Simulation summary

When 2H-MoS2 (P63/mmc) with Ti on 12.5% of the Mo sites (2.3×10²¹ cm⁻³) (bulk layered crystal, periodic array of neutral dopants, at the undoped r2SCAN+rVV10 lattice, no spin-orbit coupling) is calculated with r2SCAN on r2SCAN+rVV10 geometries (remark: not checked against measurements), the shift of the lowest VBM sublevel (doped − undoped) is -0.628 eV, the spectral weight carried by the lowest component of the split valence band maximum is 19 %, the doping-induced shift of the second-lowest sublevel of the split valence band edge is 0.433 eV and the spectral weight of the second-lowest VBM-derived level is 79 %.